{"compound": "C12H4O2S5", "space_group": "P-1, no. 2", "method": "r2SCAN+rVV10", "hole mass (at 16° from [111]) [m_e]": 1.1, "hole mass (at 17° from [1−1−1]) [m_e]": 1.2}
{"compound": "CuC10N2H8Br4", "space_group": "P-1, no. 2", "method": "r2SCAN+rVV10", "hole mass (at 20° from a) [m_e]": 16, "hole mass (at 14° from [101]) [m_e]": 24}
{"compound": "C8H8N6NiS2", "space_group": "P21/c, no. 14", "method": "r2SCAN+rVV10", "hole mass (along b) [m_e]": 2.0, "hole mass (at 4° from a) [m_e]": 11}
{"compound": "CdOPrSb", "space_group": "P4/nmm, no. 129", "method": "r2SCAN meta-GGA", "hole mass (in the ab plane) [m_e]": 0.27, "hole mass (along c) [m_e]": 2.0}
{"compound": "Mg8Mn3O11 (magnesium manganese oxide)", "space_group": "R-3m, no. 166", "method": "r2SCAN+U", "hole mass (in the ab plane) [m_e]": 6.0}
{"compound": "C5H12BaCl2O11P2", "space_group": "C2/m, no. 12", "method": "r2SCAN+rVV10", "hole mass (at 5° from the normal to the ab plane) [m_e]": 47}
{"compound": "Tl3RhF7 (thallium rhodium fluoride)", "space_group": "P1, no. 1", "method": "r2SCAN+rVV10", "hole mass (at 4° from the normal to the ab plane) [m_e]": 2.3, "hole mass (at 13° from b) [m_e]": 2.7, "hole mass (at 12° from a) [m_e]": 3.7}
{"compound": "AgCu2PS4", "space_group": "Pmn21, no. 31", "method": "r2SCAN meta-GGA", "hole mass (along a) [m_e]": 0.62, "hole mass (along b) [m_e]": 0.74, "hole mass (along c) [m_e]": 1.5}